DFT results

InScTe3 in R3m was studied in r2SCAN, where its shear modulus equals 14 GPa and its Young modulus equals 35 GPa.